DFT results

With PBE, we obtain for NaAgAuAs (C2/m) (2 + 2 superlattice) a Na–neighbour distance averaged over the 15 closest atoms of 3.346 Å and an Ag–neighbour distance averaged over the 15 closest atoms of 3.248 Å.